| Compound | Space group | Case | Method | Remark | Result |
|---|---|---|---|---|---|
| reaction SiF(SH)(g) + e⁻ → SiF(g) + SH⁻(g) | - | - | CCSD(T)//ωB97X-D3(BJ) | not checked against measurements | 0 K thermochemical threshold energy 1.47 eV |
| aqueous-phase reaction of H2O with GeH2(GeH3)-GeH3 (Ge cluster model) that breaks the Ge-Ge bond | - | pure water, 3 explicit water molecules added, direct reaction, no adduct formed | LC-ωPBE-D3(BJ)/SMD//B3LYP-D4 | this method missed its lab check | Gibbs free energy of the reactant complex relative to the separated reactants at 25 °C 18.5 kJ/mol; Gibbs free energy of the intermediate (bond cleaved, new group on the central atom) relative to the separated reactants at 25 °C 164.8 kJ/mol; G(product complex) − G(separated reactants) at 25 °C 36.9 kJ/mol |
| reaction Ta(CH3)3Cl2* + H* → Ta(CH3)3Cl* + HCl* on Al-terminated Al3Ta(110) | - | - | optB88-vdW//rev-vdW-DF2 | the same calculation in rev-vdW-DF2 missed its lab check; an adsorbed state has a lower form, perhaps behind a barrier; only an estimate, as no saddle converged | Ea relative to separately adsorbed reactants 0.63 eV |
| diamond cubic Si | Fd-3m | C–Sb complex (C_i–Sb_Si), charge 0, spin 1/2, about Cs symmetry, nucleus: Si with 3 Si at 2.35 to 2.37 Å and 1 Sb at 2.66 Å, 5.86 Å from the atom with the most spin | DFT-HSE06 | the isotropic part lacks core polarization | ²⁹Si isotropic hyperfine coupling constant -93.7 MHz; ²⁹Si anisotropic HFCC A_aniso (A∥ = A_iso + 2A_aniso) -10.8 MHz |
| Mo substituting for Al at the Σ3 (112)[1-10] symmetric tilt grain boundary in CsCl-type NiAl | - | substituting for Al 3.6 Å from the boundary plane, one solute atom per 0.80 nm² | DFT-r2SCAN | not checked against measurements | segregation energy relative to a substitutional site in bulk NiAl (negative = favorable segregation) -0.04 eV |
| SiO2 (amorphous, 4.1 surface OH per nm²) | - | O atom (in a molecule with no bond to the surface; bonded to C; accepting an H bond from O) of intact adsorbed CF3COOH, coverage = 0.69/nm2 | HSE06 ΔSCF on r2SCAN+rVV10 geometries | its lab check passed, but had no case like this; one small patch, and a learned potential made the glass; the surface is metastable, as it has a lower form | O 1s binding energy (referenced to the vacuum level of the adsorbate-free surface, calibrated to one measured line) 538.78 eV; EB(O 1s) − EB(substrate O 1s) 0.61 eV |
| amorphous HfO2 with 6.7 OH per nm² | - | tetrakis(dimethylamido)hafnium adsorbed on a full inhibitor layer of methoxytrimethylsilane (bound by SiMe3(OMe) + H* → SiC3H9* + CH4O; 2.5 per nm²), 1.19 nm² cell | optB88-vdW//r2SCAN+rVV10 | not checked against measurements; one patch of a glass that a learned potential made | energy of molecular adsorption, with negative values meaning bound -1.17 eV |
| gas-phase reaction GeCpCl3 → GeCpCl2 + Cl | - | - | PBE0-D3(BJ) | - | Ge-L bond length in the reactant (L = leaving ligand, bound through Cl) 2.138 Å; total Wiberg-Mayer bond order to the leaving ligand 0.87; relaxed force constant of the breaking bond 248 N/m; Bader charge of the leaving ligand in the reactant -0.54 e; non-ZPE-corrected dissociation energy to fragments in their unrelaxed geometries 389 kJ/mol |
| bare Ru(0001) | - | reaction Ru(PhEt)(Et-chd) → Ru(PhEt)* + Et-chd* (Ru(PhEt)(Et-chd) = (1-ethyl-1,4-cyclohexadiene)(ethylbenzene)ruthenium) at a full inhibitor layer of trimethoxy(propyl)silane (bound by Si(nPr)(OMe)3 → SiC6H15O3* + ½ H2; 1.9 per nm²), 1.57 nm² cell, gas at 10 Pa | transition-state theory on rev-vdW-DF2//r2SCAN+rVV10 | not checked against measurements; a higher saddle may lie on the way; a spectator ligand has slipped on or left its metal; from a constrained structure, not a true saddle; the inhibitors move aside, over an unknown barrier; with estimated vibrations | log10 of the reverse rate constant in s⁻¹ at 250 °C -3.1 |
| alpha-SnO | P4/nmm | interstitial Cl | DD-RSH-CAM + a hydrogenic model with r2SCAN's band mass | an unsure finite-size correction; a lower state may be missing; the host's gap may be too wide; this method missed its lab check | charge-state transition level (0/1+) referenced to the VBM 0.49 eV; charge-state transition level (0/1+) under the CBM 0.01 eV |
| Si(110) with an overlayer of SiO2 (model 2) | - | O atom (bonded to 2 Si at 1.63 Å with an angle of 151°; 3.5 Å from the defect's centre; 0.1 Å into the amorphous SiO2 from the interface) at a Si dangling bond (backed by three Si, a centre of the Pb family) (charge +1; 1.5 Å into the Si from the interface) in a stack | HSE06 ΔSCF | atoms' shifts narrowly missed their lab check; one small model of the interface | O 1s core-level shift (CLS) referenced to the same atom in the defect-free cell 0.45 eV |
| protonolysis channel of the gas-phase WF6 + (CH3)2NNH2 reaction leading to W(CH3N(CH3)NH)F5 + HF | - | - | PW6B95-D3(BJ)//ωB97X-D3(BJ) | the same calculation in ωB97M-V missed its lab check on transition metals' reaction enthalpies | reaction enthalpy ΔHr (298 K) -16.4 kJ/mol |
| Ca-substituted wurtzite ZnO (4.17% cation-site substitution) | - | fully relaxed, one Zn46Ca2O48 SQS, uniform switching through the layered hexagonal (P6_3/mmc) structure | DFT-PBEsol | not checked against measurements | activation barrier for ferroelectric switching 113.6 meV per formula unit; ΔE between final and initial polarization states, E_final − E_initial, with dopants kept on their original sites 0.0 meV per formula unit; Psp (half the switching charge along c) 83.9 μC/cm² |
| ZnO | P63mc | basal 90° Shockley partial, Burgers vector 1/3⟨1-100⟩, line along ⟨11-20⟩, glide plane (0001), core structure: glide set, unreconstructed, dipole array with cores 15 Å apart | dielectric-dependent r2SCAN hybrid on r2SCAN geometries | not checked against measurements; the cell has little or no gap, so it may not be converged; an electronic state is unsure | average line energy of the O- and Zn-terminated dislocation cores, sum of core, elastic strain and fault terms 0.857 eV/Å |
| clean α-Al2O3(0001) slab | - | C atom (in C9H24HfN3; bonded to 3 H and N; one of 3 alike) of the adsorbed product of the step Hf(NEtMe)4 → Hf(NEtMe)3* + NEtMe*, coverage = 0.73/nm2 | HSE06 ΔSCF on r2SCAN+rVV10 geometries | its lab check passed, but had no case like this; the product may have lower forms | C 1s binding energy (referenced to the vacuum level of the adsorbate-free surface, calibrated to one measured line) 290.44 eV |
| V_Ca on Ca-terminated C15-Al2Ca(111) | - | terminating atoms displaced, lowest energy found at the periodicity of the truncated bulk | DFT-r2SCAN | not checked against measurements; this form of the face wouldn't be stable in equilibrium | effective formation energy for the stoichiometric composition of the bulk at 300 °C, relative to that bulk 0.02 eV |